Computed values

Formula  Symmetry  Case  Theory  Mass density [g/cm³]  Average distance from each atom to its closest neighbor [angstrom]  Average Li-site bond length (12 nearest neighbors) [angstrom]
LiGa6Al  P4/mmm  at 10 GPa  r2SCAN meta-GGA  6.396  2.716  2.718